First-principles data

- Mn6MgInC2 in Fm-3m, no. 225: DFT-r2SCAN net spin moment 2.01 μB/atom